Simulation summary

Calculations on Co_Si in diamond cubic Si (charge state q = 0, spin S = 1/2, defect density 1×10²⁰ cm⁻³) with r2SCAN + T-matrix and Boltzmann transport (remark: this method missed its lab check; leaves out scattering by the defect's spin or reorientation; rough, as its electronic state depends on the k-points) yield a lattice thermal conductivity at 300 K (free paths limited by boundaries to 20 nm) of 12.2 W/(m K), a lattice thermal conductivity at 300 K (free paths limited by boundaries to 100 nm) of 21.6 W/(m K) and a lattice thermal conductivity at 300 K (free paths limited by boundaries to 1000 nm) of 28.9 W/(m K).

With DFT-LDA, we obtain for rutile-phase TiO2 containing 1 Nd in place of Ti and 1 F in place of O per 8 formula units (lowest in energy of the arrangements tried, relaxed to σij = 0, P1 space group, indexed on the ideal rutile cell with a ≤ b) (remark: not checked against measurements; the rutile cell is partly reconstructed; the cell is polar, so this may be a frozen ferroelectric's response; undoped rutile TiO2 comes out much too soft; includes local shifts around the defects) an ionic polarization from formal charges of 6.0 μC/cm².